DFT results

Q: What does r²SCAN give for orthorhombic Ag2BiO3 [Pnn2]?
A: The mass per unit volume is 8.60 g cm⁻³, the decomposition energy ΔEd (compound minus competing phases) is -3 meV atom⁻¹ and the atomisation energy per atom is 3.40 eV/atom.

Task: estimate the r²SCAN result for face-centered cubic Al.
Answer: mass per unit volume 2.82 g cm⁻³, decomposition energy ΔEd (compound minus competing phases) 1 meV atom⁻¹, atomisation energy per atom 3.59 eV/atom and Fermi-level density of states 0.37 per eV per atom
In the lab, it shows a density of 2.699 g/cm³ (298 K, hard drawn) and a cohesive energy of 3.39 eV per atom (0 K).

Q: What does r²SCAN give for monoclinic SrGaTaO5 [C2/c]?
A: The mass per unit volume is 6.36 g cm⁻³, the decomposition energy ΔEd (compound minus competing phases) is -5 meV atom⁻¹ and the atomisation energy per atom is 6.30 eV/atom.

Q: What does r2SCAN+rVV10 give for monoclinic CsAsSe3 [P21]?
A: The mass per unit volume is 4.44 g cm⁻³, the decomposition energy ΔEd (compound minus competing phases) is -8 meV atom⁻¹ and the atomisation energy per atom is 3.01 eV/atom.